Computed values

DFT-r2SCAN predicts that TmRh2Si2 (space group I4/mmm) has an elastic stiffness C11 of 278 GPa, an elastic stiffness C12 of 140 GPa, an elastic stiffness C13 of 105 GPa, an elastic stiffness C33 of 293 GPa, an elastic stiffness C44 of 93.1 GPa and an elastic stiffness C66 of 135 GPa.
DFT-r2SCAN gives Mg2CuAuSb2 (space group Pm) a Fermi-level density of states g(EF) in the presence of SOC of 0.09 per eV per atom.
r²SCAN+rVV10 predicts that InOCl (space group Pmmn) has an electron effective mass m* of 0.35 mₑ.
r²SCAN+rVV10 gives Li2NpSnBr8 (space group P-1) an average volume per atom of 31.0 Å^3/atom.
DFT-r2SCAN gives CaCuAu11 (space group C2/m) a Fermi-level density of states g(EF) in the presence of SOC of 0.27 per eV per atom.
DFT-r2SCAN gives RhPd5Pt4 (space group C2/m) a d ln M/d ln V of 4.95 and a bulk modulus under hydrostatic loading of 212 GPa.
DFT-r2SCAN predicts that ScHfCu2Sn2 (space group P3m1) has an average volume per atom of 18.7 Å^3/atom.
DFT-r2SCAN gives CaTaB4 (space group P6/mmm) a real relative permittivity (n² − k²) at 633 nm of 4.2 and an Im(ε) at 633 nm of 19.
DFT-r2SCAN predicts that Ca2NiRhSi2 (space group P-4m2) has a minimum Ni–Si interatomic distance of 2.39 Å, a minimum Rh–Si interatomic distance of 2.39 Å and a minimum Ca–Ni interatomic distance of 3.04 Å.
DFT-r2SCAN predicts that Cd2OS (space group Cm) has an electron m* (∥ b) of 0.12 mₑ, a me* at 21° from the ab-plane normal of 0.12 mₑ and a me* (21° from [100]) of 0.13 mₑ.
DFT-r2SCAN gives CaLa2Au8 (space group C2/m) an interband imaginary permittivity ε″ at 3 eV of 8.2 and an interband imaginary permittivity ε″ at 5 eV of 7.0.
r²SCAN+U shifted to the HSE06 gap predicts that gillardite (Cu3Ni(OH)6Cl2) has a RI (long-wavelength limit) of 1.80, an electronic part of the relative permittivity (εel) of 3.24, a 589 nm refractive index of 1.84, a birefringence in the long-wavelength limit of 0.079, a birefringence Δn at 589 nm of 0.101 and a reciprocal dispersive power of 27.